Calculated properties

We ran one-shot HSE06 on r2SCAN+rVV10 orbitals and geometries on a free-standing (112) slab of tetragonal (P42/nmc) Hf0.5Zr0.5O2 with 8 cation layers (indexed on a 3.6 × 3.6 × 5.2 Å cell, Hf and Zr in alternate planes, with 2 H2O taken up on each face per 37 Å² cell) (remark: the same calculation in r2SCAN+rVV10 missed its lab check; it may have no barrier to the lower form; rough, as the bare film leaves this phase; only metastable) and found that its energy change from the bare film (per H2O taken up, negative if favorable) is -1.373 eV.
When a freestanding (101)-oriented HfO2 thin film 8 cation layers thick, cut from the ferroelectric orthorhombic Pca2_1 phase (polar axis c, at -1.5% biaxial strain, with 1 × (OH⁻ added on the positive face and H⁺ added on the negative face) per 35 Å² cell) is calculated with r2SCAN on r2SCAN+rVV10 geometries (remark: not checked against measurements; rough, as the bare film leaves this phase), the energy change from the bare film (per pair of charges put on the faces, taking up H2O, negative if favorable) is -3.076 eV.
When a free-standing (001) film of 6 cation layers cut from polar orthorhombic (Pca21) ZrO2 (polar axis c, with 3 H2O taken up on each face and 1 × (H⁺ taken off on the positive face and H⁺ added on the negative face) per 27 Å² cell) is calculated with r2SCAN on r2SCAN+rVV10 geometries (remark: not checked against measurements; rough, as the bare film leaves this phase), the energy change from the bare film (per cell, taking up H2O, negative if favorable) is -7.136 eV.